First-principles data

## theta-Al2O3 (C2/m), Mg on Al's site next to Si on Al's site, charge +1, spin 1/2, on the Al site with 4 O at a mean 1.77 Å and the Al site with 6 O at a mean 1.93 Å, about C1 symmetry, nucleus: O with 3 Al at 1.77 to 1.90 Å, 3.09 Å from the atom with the most spin
DFT-HSE06 results
remark: HSE06, which gave the structure, may spread the hole too far
isotropic ¹⁷O hyperfine coupling a: -3.20 MHz
axial ¹⁷O hyperfine coupling b (A∥ = a + 2b): -4.18 MHz
quadrupole coupling eQVzz/h of ¹⁷O: 2.64 MHz
field-gradient asymmetry η: 0.32
net spin on the atom (in its Voronoi cell): 0.022 electrons
net s spin on the atom (in its PAW sphere): 0.001 electrons

## monoclinic HfO2, scandium incorporated on the hafnium sublattice next to nitrogen incorporated on the oxygen sublattice, charge -1, spin 1/2, on the O site with 4 Hf at a mean 2.20 Å, about C1 symmetry, nucleus: O with 2 Hf at 2.04 to 2.10 Å and 1 Sc at 2.07 Å, 2.63 Å from the atom with the most spin, mean of 2 alike
DD-PBE0 on HSE06 geometries results
remark: this charge is never the stable one
isotropic ¹⁷O hyperfine coupling a: -13.8 MHz
axial ¹⁷O hyperfine coupling b (A∥ = a + 2b): -6.41 MHz
net spin on the atom (in its Voronoi cell): 0.036 electrons

## monoclinic ZrO2 (P2_1/c), scandium incorporated on the zirconium sublattice, charge +1, spin 1, about C1 symmetry, nucleus: O with 3 Zr at 2.04 to 2.23 Å, 2.65 Å from the atom with the most spin
PBEsol on HSE06 geometries results
remark: a lower, rearranged state exists
isotropic ¹⁷O hyperfine coupling a: -5.11 MHz
axial ¹⁷O hyperfine coupling b (A∥ = a + 2b): -6.83 MHz
quadrupole coupling eQVzz/h of ¹⁷O: -1.61 MHz
net spin on the atom (in its Voronoi cell): 0.107 electrons

## HfZrO4 (Pc), manganese incorporated on the hafnium sublattice, polar orthorhombic phase, Hf and Zr in alternate (001) planes, charge -1, spin 2, about C1 symmetry, nucleus: O with 1 Hf at 2.04 Å and 2 Zr at 2.04 to 2.14 Å, 2.71 Å from the atom with the most spin
PBEsol on HSE06 geometries results
isotropic ¹⁷O hyperfine coupling a: -3.17 MHz
axial ¹⁷O hyperfine coupling b (A∥ = a + 2b): -0.95 MHz
quadrupole coupling eQVzz/h of ¹⁷O: 0.88 MHz
net spin on the atom (in its Voronoi cell): 0.019 electrons

## beta-Ga2O3 (C2/m), C on O's site next to Fe on Ga's site, charge +3, spin 2, on the Ga site with 6 O at a mean 2.00 Å and the O site with 3 Ga at a mean 1.87 Å, about Cs symmetry, nucleus: O with 1 C at 1.29 Å and 1 Ga at 1.96 Å, 2.71 Å from the atom with the most spin, mean of 2 alike
DFT-HSE06 results
isotropic ¹⁷O hyperfine coupling a: -2.81 MHz
axial ¹⁷O hyperfine coupling b (A∥ = a + 2b): -1.29 MHz
net spin on the atom (in its Voronoi cell): 0.022 electrons
net s spin on the atom (in its PAW sphere): 0.001 electrons
net p spin on the atom (in its PAW sphere): 0.017 electrons

## bixbyite Y2O3, calcium incorporated on the yttrium sublattice, charge 0, spin 1/2, on the Y site with 6 O at a mean 2.28 Å, about C1 symmetry, nucleus: O with 3 Y at 2.24 to 2.28 Å and 1 Ca at 2.37 Å, 2.96 Å from the atom with the most spin
DFT-HSE06 results
remark: a lower, rearranged state exists
isotropic ¹⁷O hyperfine coupling a: -3.01 MHz
axial ¹⁷O hyperfine coupling b (A∥ = a + 2b): -4.78 MHz
quadrupole coupling eQVzz/h of ¹⁷O: 0.92 MHz
field-gradient asymmetry η: 0.86
net spin on the atom (in its Voronoi cell): 0.027 electrons
net s spin on the atom (in its PAW sphere): 0.001 electrons

## wurtzite ZnO (P63mc), Cu on Zn's site next to Li on Zn's site, charge -1, spin 1/2, about Cs symmetry, nucleus: O with 1 Cu at 1.86 Å, 2 Zn at 1.94 Å and 1 Li at 2.03 Å, 1.86 Å from the atom with the most spin
PBEsol on HSE06 geometries results
isotropic ¹⁷O hyperfine coupling a: -20.6 MHz
axial ¹⁷O hyperfine coupling b (A∥ = a + 2b): -27.2 MHz
quadrupole coupling eQVzz/h of ¹⁷O: 3.43 MHz
net spin on the atom (in its Voronoi cell): 0.172 electrons

## MgO (Fm-3m), Sc on Mg's site next to Sc on Mg's site, charge 0, spin 1, about D2h symmetry, nucleus: O with 6 Mg at 2.08 to 2.11 Å, 4.7 Å from the atom with the most spin, mean of 2 alike
DD-PBE0 on HSE06 geometries results
isotropic ¹⁷O hyperfine coupling a: -0.91 MHz
axial ¹⁷O hyperfine coupling b (A∥ = a + 2b): -0.14 MHz
quadrupole coupling eQVzz/h of ¹⁷O: 0.58 MHz
net spin on the atom (in its Voronoi cell): 0.001 electrons